First-principles data

r2SCAN meta-GGA gives trigonal InW2N5 in P-3 a formation energy of -0.31 eV atom⁻¹.
r2SCAN meta-GGA gives rhombohedral ZrTi2Mn3 in R3m a formation energy of -0.09 eV atom⁻¹.
r2SCAN meta-GGA gives cubic LaTm3Se3S3 in I213 a formation energy of -2.27 eV atom⁻¹.
r2SCAN meta-GGA gives Be4Si2O7(OH)2 in Cmc21 a formation energy of -2.67 eV atom⁻¹.
r2SCAN+U predicts that NiRuTaO6 in Cmmm has a formation energy of -1.98 eV atom⁻¹.
r2SCAN meta-GGA gives trigonal ordered Ba0.4Sr0.6O in P-3m1 a formation energy of -2.88 eV atom⁻¹.
r2SCAN+rVV10 predicts that tetragonal TiSeF8 in P41 has a formation energy of -2.71 eV atom⁻¹.
r2SCAN+rVV10 predicts that triclinic NiAgZnBi2 in P1 has a formation energy of -0.05 eV atom⁻¹.
r2SCAN meta-GGA gives rhombohedral thallium bismuth ditelluride in R-3m a formation energy of -0.30 eV atom⁻¹.
r2SCAN meta-GGA gives cubic Mg4Pd7Sb4 in P-43m a formation energy of -0.60 eV atom⁻¹.
r2SCAN meta-GGA predicts that triclinic BaCaGe2O6 in P-1 (NM calculation) has a formation energy of -2.52 eV atom⁻¹.
r2SCAN meta-GGA gives CuFeVO5 in Pnma a formation energy of -1.81 eV atom⁻¹.
r2SCAN+rVV10 predicts that orthorhombic BiAsS3 in Pnma has a formation energy of -0.27 eV atom⁻¹.
r2SCAN+rVV10 gives Pm3Yb3TlPbN2 in R-3m a formation energy of -1.12 eV atom⁻¹.
r2SCAN+rVV10 gives rhombohedral K3MnCrO8 in R3m a formation energy of -1.93 eV atom⁻¹.
r2SCAN meta-GGA gives orthorhombic GaB in Cccm a formation energy of 0.07 eV atom⁻¹.